DFT results

Crystal	System	Method	Remark	C_Q(¹⁷O) [MHz]	Quadrupolar asymmetry
a-InGaZnO4 (low density, 5.53 g/cc)	O atom (bonded to 1 In and 2 Ga; 3.79 Å from the defect) at an O vacancy holding one H (charge +1; as H on metal; the missing O was bonded to 2 In, 1 Ga and 1 Zn; nearest metals Ga at 1.7 Å, Zn at 2.0 Å, In at 2.6 Å, In at 2.9 Å and Ga at 3.2 Å)	DFT (r2SCAN)	such values missed their lab check; a learned potential made the glass	5.52	0.76